Calculated properties

Compound, Symmetry, System, Method, Remark, Result
polar orthorhombic (Pca21) ZrO2 with Mg on 3.12% of the cation sites and Nb on 6.25% of the cation sites, -, "fully relaxed, single Zr29Nb2MgO64 SQS", DFT (LDA), not checked against measurements, bulk modulus (Voigt–Reuss–Hill average) 217 GPa; VRH shear modulus 107 GPa
CH2C(CH2)O adsorbed on Cu(111), -, -, rev-vdW-DF2, -, "shortest C-Cu distance (adsorbate C, surface Cu) 2.08 Å; shortest O-Cu distance (adsorbate O, surface Cu) 2.05 Å; longest intra-adsorbate C-H bond length 1.10 Å; maximum C-C bond length within the adsorbate 1.46 Å; d(C–O) in the adsorbate 1.33 Å"
ZB indium phosphide, -, "P_i center, lowest-energy configuration for each charge state", DFT-HSE06, -, "formation energy change ΔE_form of the defect in charge state 0 for a -1.5% hydrostatic change in cell volume 152 meV; formation energy change ΔE_form of the defect in charge state 0 for a +1.5% hydrostatic change in cell volume -148 meV; formation energy at -1% strain under [110] uniaxial stress relative to the unstrained crystal, charge state 0, energetically most favourable orientation -5 meV; formation energy at +1% strain under [110] uniaxial stress relative to the unstrained crystal, charge state 0, energetically most favourable orientation -86 meV"
Mo substituting for Al at the Σ3 (112)[1-10] symmetric tilt grain boundary in CsCl-type NiAl, -, 4.98 solute atoms per nm², LAK + Landauer transport, the same calculation in r2SCAN missed its lab check on pure metals' clean boundaries; may not be converged, solute-induced increase in specific grain boundary resistance 0.978 fΩ m²; area-specific resistance 1.28 fΩ m²; average reflection probability R 57.3 %; Landauer conductance divided by cross-sectional area 0.4461 ×10¹⁵ S/m²
zinc blende Ge0.5Si0.5, F-43m, "Al_Si center, chemical potentials referenced to the elemental phases", DFT-HSE06, not checked against measurements, formation energy with the Fermi level at midgap 0.19 eV; lowest-formation-energy charge state at midgap -1 e; formation energy in the 0 charge state with the Fermi level at the valence band maximum 0.60 eV; formation energy in the -1 charge state with the Fermi level at the valence band maximum 0.74 eV
sublimation Li2(hmds)2(C4H10O)2(s) → Li2(hmds)2(C4H10O)2(g) (C4H10O has SMILES CCOCC), -, "molecular solid, P-4n2, 2 f.u. per primitive cell", rev-vdW-DF2, this method missed its lab check on differences between like compounds; this functional's sublimation energies depend on the pseudopotentials, "static sublimation energy without vibrational contributions 153.3 kJ mol⁻¹; molar enthalpy of sublimation at T = 298 K, taken as the electronic sublimation energy minus 2RT 148.3 kJ mol⁻¹; energy required to separate the crystal into isolated molecules frozen at their crystal geometry 159.0 kJ mol⁻¹; energy change upon gas-phase geometry optimization of a molecule extracted from the crystal -5.7 kJ mol⁻¹"
"the aqueous cleavage of the Ga-O bond of Ga(OH)2(H2O)-OSn(OH)3 (a cluster model of an oxide of In, Ga, Zn or Sn, such as IGZO or ITO) by HF", -, "3 further explicit waters, etchant at 1 mol/L, a path on which the metal first binds the new group", LC-ωPBE-D3(BJ)/SMD//B3LYP-D4, "this method missed its lab check; includes the metal's uptake of water; the metal may hold too few waters; forms with a further bridge, which can be much lower, were left out", "relative Gibbs energy of the pre-reactive complex (25 °C, separated reactants as zero) -29.8 kJ mol⁻¹; G(TS1) − G(separated reactants) for Ga–F bond formation with H transfer at 25 °C -7.1 kJ mol⁻¹; free energy at 25 °C of the intermediate with the bond unbroken and a new non-aqua ligand on the metal centre, relative to the isolated reactants -80.1 kJ mol⁻¹; G_rel(TS2) at 25 °C (Ga–O bond rupture, isolated reactants = 0) -30.8 kJ mol⁻¹; G_rel of the product complex (25 °C, reference: infinitely separated reactants) -45.6 kJ mol⁻¹"
amorphous In-Ga mixed oxide with a molar In-to-Ga ratio of 1:2, -, "In atom (bonded to 5 O; 3.79 Å from the defect) at interstitial H (charge +1; as a hydroxyl; nearest metals Ga at 2.4 Å, In at 2.5 Å, Ga at 2.6 Å, In at 2.7 Å and Ga at 2.8 Å)", DFT-r2SCAN, "such values missed their lab check, which had only other elements; a learned potential made the glass", ¹¹⁵In nuclear quadrupole coupling constant (C_Q) -275 MHz; quadrupolar asymmetry 0.35
α-quartz silica, -, "V_O center, charge -1, spin 1/2, about C1 symmetry, nucleus: Si with 3 O at 1.67 to 1.70 Å and 1 Si at 2.43 Å, with the most spin", PBEsol on HSE06 geometries, "a lower, rearranged state exists", integrated spin magnetization in the atom's Voronoi volume 0.359 electrons
"C dangling bond (backed by three Si, a C adatom over a second-layer C) near the interface of SiO2 on the polar faces of 4H-SiC (model 2)", -, "0.4 Å from interface 1 on the amorphous SiO2 side, Si-face (0001) 4H-SiC/SiO2 interface", DFT-HSE06, one site in one model; one charge is only metastable; this method missed its lab check, fixed-geometry -1 → 0 level above the valence-band edge of 4H-SiC 2.57 eV; Franck-Condon relaxation energy in charge state 0 after the vertical transition from -1 0.80 eV; configuration-coordinate difference ΔQ between the 0 and -1 charge states 1.3 amu^½ Å
the reaction CH2C(O)O* → CH2* + CO2* on Mo(111), -, -, harmonic transition-state theory on r2SCAN+rVV10//rev-vdW-DF2, the same calculation in rev-vdW-DF2 missed its lab check on barriers, "log10(k_f/s⁻¹) at 200 °C 0.5; log10(k_f/s⁻¹) at 300 °C 2.8; log10(k_f/s⁻¹) at 400 °C 4.4; log10 of the reverse rate constant in s⁻¹ at 300 °C, per site at unit coverages 4.0"
amorphous indium gallium zinc oxide with an atomic ratio of In:Ga:Zn = 1:3:6, -, "Ga atom (bonded to 4 O; 2.34 Å from the defect) at interstitial H (charge -1; as H on metal; nearest metals Zn at 1.6 Å, Zn at 1.7 Å, Ga at 2.3 Å, Zn at 2.9 Å and Zn at 3.0 Å)", LAK on r2SCAN geometries, such values missed their lab check; a learned potential made the glass; usually not the lowest form at this charge, ⁷¹Ga C_Q -19.4 MHz
"clean NiSi(010) (Pnma setting, b the shortest axis)", -, "B atom (in BCl2; bonded to 2 Cl, and to 2 Si of the surface) of reacted BCl3 (split into BCl2 (on Ni and Si) and Cl (on Si)), adsorbate coverage of 0.89 per nm²", PBEsol ΔSCF on r2SCAN+rVV10 geometries, "its lab check passed, but had no case like this; the thin slab distorts; the surface is metastable, as it has a lower form; other products may be lower", "B 1s core-level binding energy (CLBE, Fermi-level reference, aligned to one measured peak) 189.81 eV"
surface reaction TiI3* → TiI2* + I* on the Al-terminated γ-TiAl(110) surface, -, -, harmonic transition-state theory on r2SCAN+rVV10//rev-vdW-DF2, the same calculation in rev-vdW-DF2 missed its lab check on barriers; the energy of spin polarization is rev-vdW-DF2's; the slab's lower magnetic state isn't used, "log10(k_f/s⁻¹) at 200 °C 8.5; log10(k_f/s⁻¹) at 300 °C 9.1; log10(k_f/s⁻¹) at 400 °C 9.6; log10 of the reverse rate constant in s⁻¹ at 300 °C, per site at unit coverages 11.1"
amorphous InGaZnO4, -, "O atom (bonded to 1 Ga and 2 Zn; 3.87 Å from the defect) at interstitial H (charge +1; as a hydroxyl; nearest metals Zn at 2.4 Å, Zn at 2.5 Å, Zn at 2.5 Å, In at 2.7 Å and Ga at 2.9 Å)", DFT-r2SCAN, "not checked against measurements; a learned potential made the glass; without the cell's charged background, about 0.2 eV higher per unit of positive charge; with the core hole its sign may differ", initial-state contribution to the O 1s binding energy shift from the average over O atoms in the defect-free film -0.32 eV; initial-state O 1s core-level shift (CLS) from the same atom's binding energy in the pristine structure 0.02 eV
polar orthorhombic (Pca21) HfO2 with Dy on 6.25% of the cation sites and compensating vacancies on 1.56% of the O sites, -, "stress-free, one quasi-random Hf30Dy2O63 cell, uniform polarization reversal with oxygen crossing the cation planes, through Pbcm", r2SCAN+rVV10, this method missed its lab check; real films switch at far lower fields, "theoretical intrinsic coercivity from the steepest slope of the polarization-reversal path, forward 18.6 MV/cm; intrinsic coercive field for backward switching, from the steepest slope of the energy path 17.9 MV/cm"
unsupported (101) nanosheet comprising 8 cationic layers of orthorhombic Pca21-HfO2, -, "36 Å² surface cell with 1 N on the positive face and 1 F on the negative, each in place of one O, polar along [001]", r2SCAN+rVV10, not checked against measurements, average nearest-neighbour bond length in cation plane 7 starting from the polarisation's positive face 2.127 Å; average nearest-neighbour bond length in cation plane 8 starting from the polarisation's positive face 2.046 Å
the gas-phase reaction Hf(CH3O)(MeCp)2(CH3) + cyclo[CH2SiH2CH2SiH2] → Hf(CH2SiH2CH2SiH2CH3)(CH3O)(MeCp)2, -, second reactant: a molecular model of a carbosilane ring of two Si; surface modeled: a low-k organosilicate, transition-state theory with Eckart tunneling on r2SCAN-D4//ωB97X-D3(BJ), "not checked against measurements; another of the model's groups binds in the highest saddle, which may lie too low", "log10 rate constant (cm3 molecule-1 s-1, 100 °C, high-P limit) -42.5; log10 rate constant (cm3 molecule-1 s-1, 200 °C, high-P limit) -37.1; log10 rate constant (cm3 molecule-1 s-1, 300 °C, high-P limit) -33.6; log10 rate constant (cm3 molecule-1 s-1, 400 °C, high-P limit) -31.1"
diamond cubic Si, Fd-3m, "I on Si's site, charge +1, no free-carrier scattering, 1e20 defects/cm³", PBEsol (partly with r2SCAN force constants) + T-matrix and Boltzmann transport, "the same calculation in r2SCAN missed its lab check on dopants that give free carriers; rough, as its electronic state depends on the k-points", phononic thermal conductivity k_ph at 200 K 62.5 W/(m·K); phononic thermal conductivity k_ph at 400 K 37.8 W/(m·K); phononic thermal conductivity k_ph at 600 K 27.7 W/(m·K)
CH3C* → CH3* + C* on Ni(111), -, -, harmonic transition-state theory on RPBE//rev-vdW-DF2, -, "log10(k_f/s⁻¹) at 200 °C -8.9; log10(k_f/s⁻¹) at 300 °C -5.0; log10(k_f/s⁻¹) at 400 °C -2.3; log10 of the reverse rate constant in s⁻¹ at 300 °C, per site at unit coverages 6.2"
diruthenium phosphide, Pnma, "crystal structure from r2SCAN, cell edges b, a, c in order of increasing length", DFT-r2SCAN, -, areal ballistic conductance for transport normal to the (001) plane 0.348 ×10¹⁵ S/m²; areal ballistic conductance for transport normal to the (100) plane 0.394 ×10¹⁵ S/m²; areal ballistic conductance for transport normal to the (010) plane 0.348 ×10¹⁵ S/m²; areal ballistic conductance for transport normal to the (110) plane 0.359 ×10¹⁵ S/m²; areal ballistic conductance for transport normal to the (101) plane 0.369 ×10¹⁵ S/m²; areal ballistic conductance for transport normal to the (011) plane 0.337 ×10¹⁵ S/m²
"W (110), bare", -, "reaction Hf(NMe2)4 → C8H23HfN4* + H* (by C-H scission; Hf(NMe2)4 = tetrakis(dimethylamido)hafnium) at a full inhibitor layer of hexafluoroacetylacetone (enol) (bound by Hhfac → C5HO2F6* + ½ H2; 2.0 per nm²), supercell area 1.48 nm², p_gas = 10 Pa", transition-state theory on r2SCAN+rVV10, "not checked against measurements; the inhibitors move aside, over an unknown barrier; with estimated vibrations", "Arrhenius activation energy E_a with the adsorbed state as initial state, T = 250 °C 0.30 eV; log10(A / s⁻¹) for the reaction from the adsorbed state at 250 °C 8.5; log10 of the rate constant from the adsorbed state in s⁻¹ at 250 °C 5.6; log10 of the reactive sticking coefficient at 250 °C -4.2"
clean (0001) surface of ruthenium in comparison with amorphous TiO2 bearing 4.1 OH per square nanometer, -, "initial uptake of bis(ethylcyclopentadienyl)ruthenium after the inhibitor 3-hexyne (100 Pa; a full layer wherever it stays), precursor pressure at the surface 10 Pa", transition-state theory on rev-vdW-DF2//r2SCAN+rVV10 (no better than guessing on published processes), "this method missed its lab check on sticking probabilities; first steps on ideal surfaces, not a film's selectivity; one patch of a glass that a learned potential made; this approach missed its lab check on selectivity; uptake on Ru(0001) is rough; uptake on TiO2 is rough", log10 of the uptake rate ratio of Ru(0001) to TiO2 at 150 °C -5.7; log10 of the uptake rate ratio of Ru(0001) to TiO2 at 250 °C -5.5; log10 of the uptake rate ratio of Ru(0001) to TiO2 at 350 °C -5.0
HfO2:Mg (3.12 cat%) in the monoclinic P21/c phase with compensating V_O on 1.56% of sites, -, "in-plane lattice fixed to the polar phase's (001) plane at -1% biaxial strain, most stable orientation of this phase, one Hf31MgO63 special quasirandom structure", DFT-r2SCAN, not checked against measurements, calculated E_g (counting any defect levels) 4.57 eV
sp²-bonded amorphous BN, -, "reaction B-N + H2 → B-H + H-N of one molecule with one B-N bond, minimum from a search over such bonds", PBE0-D3(BJ) on r2SCAN+rVV10 geometries, the same calculation in r2SCAN+rVV10 missed its lab check on reaction energies; the glass is a bond-switching model, ΔE_r with respect to the isolated gas molecule and the empty glass host (exothermic if < 0) -2.68 eV
one Li atom on free-standing monolayer 1H-WS2 with one S vacancy in the upper face, -, where it lands from above, r2SCAN+rVV10, this method missed its lab check, "z − z_mid, with z_mid the mid-plane of the sheet 2.39 Å"
Li2CuSn2, I41/amd, r2SCAN structure, DFT-r2SCAN, -, areal ballistic conductance for transport normal to the (001) plane 0.389 ×10¹⁵ S/m²; areal ballistic conductance for transport normal to the (100) plane 0.455 ×10¹⁵ S/m²; areal ballistic conductance for transport normal to the (110) plane 0.459 ×10¹⁵ S/m²; areal ballistic conductance for transport normal to the (101) plane 0.456 ×10¹⁵ S/m²; areal ballistic conductance for transport normal to the (111) plane 0.459 ×10¹⁵ S/m²
gaseous TaCl5(SMe2), -, name: pentachloro(dimethyl sulfide)tantalum, ωB97M-V//ωB97X-D3(BJ), DFT may falsely share the charge between the ion's pieces, energy change on geometry relaxation after vertical ionization of the neutral (cation breaks into loosely associated fragments) -1.07 eV
Au substituting for W in amorphous W2N, -, unweighted average over sites, RPBE on r2SCAN geometries, not checked against measurements; a learned potential made the glass, substitutional defect formation energy (bulk Au and bulk W reservoirs) 0.72 eV
gaseous SiCl2(NMe2), -, name: dichloro(dimethylamido)silicon, B2GP-PLYP-D3(BJ)//ωB97X-D3(BJ), not checked against measurements, ionization energy without geometry relaxation 7.68 eV; AIE 6.59 eV; VEA 1.06 eV; adiabatic electron affinity (AEA) 2.20 eV; VDE of the anion 3.19 eV
the reaction Al(C2H5)3Cl* + ScCl2* → Al(C2H5)2Cl* + Sc(C2H5)Cl2* on Al/Sc-terminated Al3Sc(111), -, -, RPBE//rev-vdW-DF2, this method puts whole depositions too far uphill, "energy change of the surface reaction, each species adsorbed on its own -0.55 eV"
an isolated pair of neutral Si and Zr atoms, -, "lowest electronic state found, positive if the Zr end is positive", scalar-relativistic r2SCAN, -, electric dipole moment μ(r = 0.5 Å) 3.82 D; electric dipole moment μ(r = 0.6 Å) 5.21 D; electric dipole moment μ(r = 0.7 Å) 5.09 D; electric dipole moment μ(r = 0.8 Å) 3.98 D; electric dipole moment μ(r = 0.9 Å) 3.12 D; electric dipole moment μ(r = 1 Å) 2.76 D